| compound | symmetry | system | functional | remark | result |
|---|---|---|---|---|---|
| tetragonal YNbO4 | - | nitrogen dopant on an oxygen site | HSE06 | further charges may be stable | (3+/+) CTL above the VBM 1.85 eV; (3+/+) CTL below the CBM 3.60 eV; (+/-) CTL above the VBM 2.00 eV; (+/-) CTL below the CBM 3.46 eV |
| Bi2Mg4O9 | P-3c1 | bismuth interstitial | HSE06 | further charges may be stable | (4+/3+) CTL above the VBM 0.60 eV; (4+/3+) CTL below the CBM 2.25 eV; (3+/2+) CTL above the VBM 1.73 eV; (3+/2+) CTL below the CBM 1.11 eV; (2+/+) CTL above the VBM 2.42 eV; (2+/+) CTL below the CBM 0.43 eV |
| Sr4CaO5 | I4/m | fluorine dopant on an oxygen site, site multiplicity 2, Wyckoff letter b, coordinates 0, 0, 0.5 | r2SCAN with HSE06 band edges | further charges may be stable | (+/0) CTL above the VBM 4.87 eV; (+/0) CTL below the CBM 0.02 eV |
| HgCd3S4 | P-43m | Hg vacancy | HSE06 | further charges may be stable | (4+/2+) CTL above the VBM 0.24 eV; (4+/2+) CTL below the CBM 1.43 eV; (2+/0) CTL above the VBM 0.73 eV; (2+/0) CTL below the CBM 0.93 eV; (0/2-) CTL above the VBM 0.84 eV; (0/2-) CTL below the CBM 0.82 eV |
| orthorhombic Sr2Si | - | lanthanum dopant on a strontium site, 4c (0.15, 0.25, 0.58) | r2SCAN with HSE06 band edges | further charges may be stable | (+/0) CTL above the VBM 0.81 eV; (+/0) CTL below the CBM 0.01 eV |
| Ca4TiN4 | P-1 | Ti on Ca's site, site 2i at 0.26 0.77 0.52 | HSE06 | further charges may be stable | (2+/+) CTL above the VBM 2.09 eV; (2+/+) CTL below the CBM 0.39 eV |
| Be2TeSe | I-42d | selenium interstitial | r2SCAN with HSE06 band edges | - | (2+/0) CTL above the VBM 0.21 eV; (2+/0) CTL below the CBM 2.75 eV; (0/2-) CTL above the VBM 2.82 eV; (0/2-) CTL below the CBM 0.13 eV |
| monoclinic AlNbO4 | C2/m | silicon dopant on an aluminum site | HSE06 | further charges may be stable | (+/0) CTL above the VBM 4.61 eV; (+/0) CTL below the CBM 0.50 eV |
| rutile GeO2 | - | oxygen–germanium divacancy | HSE06 | v_Ge–v_O(-4) may not be converged; v_Ge–v_O can rearrange into a lower defect; at or just beyond a band edge in HSE06 | (2-/4-) CTL above the VBM 3.97 eV; (2-/4-) CTL below the CBM -0.23 eV |
| Ag2Ta4O11 | R-3c | samarium dopant on a silver site | HSE06 | further charges may be stable; 4f levels left out | (2+/+) CTL above the VBM 4.13 eV; (2+/+) CTL below the CBM 0.00 eV; (+/0) CTL above the VBM 4.13 eV; (+/0) CTL below the CBM 0.00 eV |
| HfZrO4 | Pc | zirconium vacancy next to a tantalum dopant on a hafnium site, chemically ordered alloy | HSE06 | the host may rearrange around Ta_Hf–v_Zr(0); Ta_Hf–v_Zr can rearrange into a lower defect | (0/-) CTL above the VBM 1.68 eV; (0/-) CTL below the CBM 3.91 eV |
| La3Cu3Sb4 | I-43d | La vacancy | r2SCAN with HSE06 band edges | - | (0/-) CTL above the VBM 0.05 eV; (0/-) CTL below the CBM 0.48 eV; (-/2-) CTL above the VBM 0.17 eV; (-/2-) CTL below the CBM 0.37 eV; (2-/3-) CTL above the VBM 0.24 eV; (2-/3-) CTL below the CBM 0.29 eV |
| Ba2GeS4 | Pnma | iron dopant on a germanium site | r2SCAN+rVV10 with HSE06 band edges | The perfect crystal gains by a distortion that a defect or a carrier set off in another calculation, so it is probably unstable at 0 K, and these numbers are for the undistorted form | (-/2-) CTL above the VBM 2.82 eV; (-/2-) CTL below the CBM 0.55 eV |
| laurionite-type Pb(OH)I | - | chlorine dopant on an oxygen site | DD-RSH-CAM | - | (+/-) CTL above the VBM 2.45 eV; (+/-) CTL below the CBM 1.78 eV |
| Ag2Al2TeSe3 | C2 | silicon dopant on an aluminum site | DD-RSH-CAM | further charges may be stable | (+/-) CTL above the VBM 2.29 eV; (+/-) CTL below the CBM 0.42 eV |
| beta-Si3N4 | P63/m | P on Si's site next to Si on N's site | HSE06 | P_Si–Si_N(+2) can rearrange into a lower defect; the host may rearrange around P_Si–Si_N(+2); P_Si–Si_N(0) can rearrange into a lower defect; P_Si–Si_N can rearrange into a lower defect | (2+/0) CTL above the VBM 2.01 eV; (2+/0) CTL below the CBM 3.76 eV |
| Ag2BeSiSe4 | I-4 | aluminum dopant on a beryllium site | HSE06 | - | (+/0) CTL above the VBM 2.41 eV; (+/0) CTL below the CBM 0.03 eV |
| CdSO4·H2O | P2_1/c | oxygen interstitial | HSE06 | - | (+/0) CTL above the VBM 0.94 eV; (+/0) CTL below the CBM 4.68 eV; (0/-) CTL above the VBM 3.39 eV; (0/-) CTL below the CBM 2.23 eV; (-/2-) CTL above the VBM 4.02 eV; (-/2-) CTL below the CBM 1.60 eV |
| GaTeCl | Pnnm | chlorine vacancy | HSE06 | - | (+/0) CTL above the VBM 1.63 eV; (+/0) CTL below the CBM 1.40 eV; (0/-) CTL above the VBM 1.69 eV; (0/-) CTL below the CBM 1.34 eV |
| MgCd3O4 | Pmmm | gadolinium dopant on a cadmium site, Wyckoff position 2t at (0.5, 0.5, 0.24) | HSE06 | further charges may be stable; 4f levels left out | (+/0) CTL above the VBM 1.29 eV; (+/0) CTL below the CBM 0.00 eV |
| Zr3Sn2Se8 | C2/m | tin vacancy | r2SCAN+rVV10 with HSE06 band edges | further charges may be stable | (0/2-) CTL above the VBM 0.06 eV; (0/2-) CTL below the CBM 0.84 eV |
| stannite-type Cu2ZnSiTe4 | - | antisite zinc on the copper sublattice | r2SCAN+rVV10 with HSE06 band edges | further charges may be stable | (+/0) CTL above the VBM 1.01 eV; (+/0) CTL below the CBM 0.02 eV |
| Li2ScIO6 | R3 | chromium dopant on a scandium site | HSE06 | further charges may be stable | (3+/+) CTL above the VBM 0.62 eV; (3+/+) CTL below the CBM 4.04 eV; (+/0) CTL above the VBM 1.13 eV; (+/0) CTL below the CBM 3.53 eV; (0/3-) CTL above the VBM 4.21 eV; (0/3-) CTL below the CBM 0.46 eV |
| hafnon (HfSiO4) | - | hydrogen interstitial next to a fluorine dopant on an oxygen site | PBE0 | the host may rearrange around F_O–H_i(-2) | (0/2-) CTL above the VBM 6.73 eV |